Calculated properties

Compound	Symmetry	Case	Method	Remark	Result
KAsS2	C2/c	-	r²SCAN+rVV10	-	bulk modulus 15 GPa
ZnFeSe2	R3m	-	HSEsol	-	calculated electronic band gap 2.5 eV
Ag₂CoSnS₄	I4̄, no. 82	-	r²SCAN+rVV10	-	atomic volume 22 Å3/atom
Be2TeSe	I-42d	-	DD-r²SCANH with spin-orbit coupling	-	calculated electronic band gap 3.2 eV
Ru₃V₂O₁₀	P4₂/mnm, no. 136	double counting: fixed, bands: r2scan, kelvin: 600	r²SCAN+DMFT at 600 K with a fixed double counting	with mostly assumed scattering	electronic thermal conductivity κ_e in the paramagnetic state at 600 K from DMFT 6.9 W/(m K)
AlSiSe₃	P3̄1m, no. 162	-	r²SCAN+rVV10	-	total magnetic moment per atom 0.0 μ_B/atom
KNbTe₂	P6̄m2, no. 187	-	r²SCAN+rVV10	-	total magnetic moment per atom 0.0 μ_B/atom
ThOsSb₃	Pbcm, no. 57	-	revTPSS	-	atomic volume 25 Å3/atom